DFT results

Calculations on the (110) surface of CsMo2O4F5 in C2/c with r2SCAN+rVV10 yield a depth of the valence band maximum below the vacuum level in semilocal DFT of 7.86 eV and an EA (semi-local DFT) of 4.22 eV.
With r2SCAN+rVV10, we obtain for the (011) surface of Rb5Gd2Sc3O10 in Cmcm a VBM depth below vacuum of 3.83 eV.
With DFT-r2SCAN, we obtain for Ti11Ta7Sn9C12 in No. 157 a magnetization M of 0.00 μB per atom.
With DFT-PBEsol, we obtain for Sc4Ti3WN8 in No. 166 a formation energy of -1.83 eV per atom.
Calculations on Cs2Ta3W3Te4S8 in Pmm2 with DFT-r2SCAN yield a B_0 of 33 GPa.
With DFT-r2SCAN, we obtain for SrCaO2 in No. 123 a mass density of 4.25 g/cm3, an E_hull (compound itself excluded from the hull) of 54 meV/atom and a cohesive energy of the solid of 5.43 eV per atom.
With PET-MAD corrected by r2SCAN+U, by classical dynamics, we obtain for LaScO3 (lanthanum scandate) in No. 167 (element: O, temperature: 1200, vacancies: 2) a base-10 logarithm of the oxygen tracer diffusivity D* (or its upper bound) at 1200 K and 2% vacancies on the O sublattice, by MD using a DFT-corrected machine-learning potential of -6.59 cm²/s, a base-10 logarithm of the partial ionic conductivity of oxygen at 1200 K with 2% of O sites unoccupied (value or upper bound) of -0.74 log₁₀ of S/cm and an activation energy for O diffusion with 2% O vacancies from MD with a DFT-corrected potential of 0.57 eV.
With MS2, we obtain for LuIn3 in No. 221 a magnetization M of 0.00 μB per atom.